Compound & Space group & System & Method & WF [eV] \\
\hline
(1 1 0) AuCa$_{2}$Ga surface & Fm$\bar{3}$m, no. 225 & 5.1 Å film & PBEsol & 3.08 \\
(1 0 0) Ir$_{4}$Ru$_{5}$ surface & I4/mmm, no. 139 & 4.0 Å film & LDA & 4.42 \\
(11$\bar{2}$0) 6R-CaSi$_{2}$ surface & R$\bar{3}$m, no. 166 & 7.7 Å film & PBEsol & 3.57 \\
(1 1 0) HfN$_{5}$Ti$_{4}$ surface & I4/mmm, no. 139 & 8.6 Å film & AM05 & 2.37 \\